r2SCAN+rVV10 shifted to the HSE06 gap predicts that AsSe2 (P21) has a zero-frequency electronic refractive index of 3.23, an electronic contribution to the dielectric constant of 10.4, a refractive index n (λ = 589 nm) of 3.89, a birefringence Δn at long wavelengths of 0.174, a birefringence at 589 nm of 0.283 and an absorption threshold for vertical transitions at α = 1 μm⁻¹ of 1.47 eV.
r2SCAN+rVV10 shifted to the HSE06 gap predicts that C6H16Br4CuN2 (P-1) has a zero-frequency electronic refractive index of 1.74, an electronic contribution to the dielectric constant of 3.03, a refractive index n (λ = 589 nm) of 1.88, a birefringence Δn at long wavelengths of 0.093, a birefringence at 589 nm of 0.226 and an absorption threshold for vertical transitions at α = 1 μm⁻¹ of 2.17 eV.
r2SCAN+rVV10 shifted to the HSE06 gap predicts that SmTbNBr3 (C2/m) has a zero-frequency electronic refractive index of 2.09, an electronic contribution to the dielectric constant of 4.36, a refractive index n (λ = 589 nm) of 2.16, a birefringence Δn at long wavelengths of 0.062, a birefringence at 589 nm of 0.073 and a V_d of 21.
r2SCAN+rVV10 shifted to the HSE06 gap predicts that Rb2PbS2 (P21/c) has a zero-frequency electronic refractive index of 2.14, an electronic contribution to the dielectric constant of 4.60, a refractive index n (λ = 589 nm) of 2.31, a birefringence Δn at long wavelengths of 0.138, a birefringence at 589 nm of 0.167 and an absorption threshold for vertical transitions at α = 1 μm⁻¹ of 2.71 eV.
r2SCAN+rVV10 shifted to the HSE06 gap gives SbBO3 (C2/c) a zero-frequency electronic refractive index of 1.90, an electronic contribution to the dielectric constant of 3.61, a refractive index n (λ = 589 nm) of 1.95, a birefringence Δn at long wavelengths of 0.086, a birefringence at 589 nm of 0.096 and a V_d of 28.
r2SCAN shifted to the HSE06 gap gives AgHg4F10 (C2/m) a zero-frequency electronic refractive index of 1.78, an electronic contribution to the dielectric constant of 3.18, a refractive index n (λ = 589 nm) of 1.84, a birefringence Δn at long wavelengths of 0.081, a birefringence at 589 nm of 0.101 and an absorption threshold for vertical transitions at α = 1 μm⁻¹ of 2.90 eV.
r2SCAN+U shifted to the HSE06 gap gives Ra2Cu2VF12 (P-1) a zero-frequency electronic refractive index of 1.63, an electronic contribution to the dielectric constant of 2.65, a refractive index n (λ = 589 nm) of 1.66, a birefringence Δn at long wavelengths of 0.055, a birefringence at 589 nm of 0.096 and a V_d of 17.
r2SCAN shifted to the HSE06 gap gives Ca2MgCrN4 (Pmn21) a zero-frequency electronic refractive index of 2.41, an electronic contribution to the dielectric constant of 5.81, a refractive index n (λ = 589 nm) of 2.62, a birefringence Δn at long wavelengths of 0.072, a birefringence at 589 nm of 0.136 and an absorption threshold for vertical transitions at α = 1 μm⁻¹ of 2.81 eV.
r2SCAN+rVV10 shifted to the HSE06 gap gives C14H16S4 (P-1) a zero-frequency electronic refractive index of 1.91, an electronic contribution to the dielectric constant of 3.63, a refractive index n (λ = 589 nm) of 1.98, a birefringence Δn at long wavelengths of 0.338, a birefringence at 589 nm of 0.395 and a V_d of 15.
r2SCAN+rVV10 shifted to the HSE06 gap predicts that Fr2NpO3 (Cmc21) has a zero-frequency electronic refractive index of 1.96, an electronic contribution to the dielectric constant of 3.85, a refractive index n (λ = 589 nm) of 2.06, a birefringence Δn at long wavelengths of 0.175, a birefringence at 589 nm of 0.323 and an absorption threshold for vertical transitions at α = 1 μm⁻¹ of 2.51 eV.
r2SCAN+rVV10 shifted to the HSE06 gap predicts that Ga4SnTe7 (Pc) has a zero-frequency electronic refractive index of 3.02, an electronic contribution to the dielectric constant of 9.09, a refractive index n (λ = 589 nm) of 3.62, a birefringence Δn at long wavelengths of 0.109, a birefringence at 589 nm of 0.314 and an absorption threshold for vertical transitions at α = 1 μm⁻¹ of 1.88 eV.
r2SCAN shifted to the HSE06 gap gives RbNbV2O8 (Pnma) a zero-frequency electronic refractive index of 2.04, an electronic contribution to the dielectric constant of 4.16, a refractive index n (λ = 589 nm) of 2.12, a birefringence Δn at long wavelengths of 0.022, a birefringence at 589 nm of 0.016 and a V_d of 18.
r2SCAN shifted to the HSE06 gap gives Cr2VS4 (C2/m) a zero-frequency electronic refractive index of 3.15, an electronic contribution to the dielectric constant of 9.95, a refractive index n (λ = 589 nm) of 4.17, a birefringence Δn at long wavelengths of 0.149, a birefringence at 589 nm of 0.689 and an absorption threshold for vertical transitions at α = 1 μm⁻¹ of 1.80 eV.
r2SCAN shifted to the HSE06 gap gives K2CN2 (C2/m) a zero-frequency electronic refractive index of 1.70, an electronic contribution to the dielectric constant of 2.88, a refractive index n (λ = 589 nm) of 1.73, a birefringence Δn at long wavelengths of 0.432, a birefringence at 589 nm of 0.474 and a V_d of 31.
r2SCAN+U shifted to the HSE06 gap predicts that AgCoInF6 (P-31c) has a zero-frequency electronic refractive index of 1.53, an electronic contribution to the dielectric constant of 2.35, a refractive index n (λ = 589 nm) of 1.55, a birefringence Δn at long wavelengths of 0.028, a birefringence at 589 nm of 0.029 and a V_d of 49.
r2SCAN shifted to the HSE06 gap + SOC predicts that Tl2UO2Cl4 (C2/m) has a zero-frequency electronic refractive index of 1.94, an electronic contribution to the dielectric constant of 3.76, a refractive index n (λ = 589 nm) of 2.00, a birefringence Δn at long wavelengths of 0.045, a birefringence at 589 nm of 0.070 and a V_d of 21.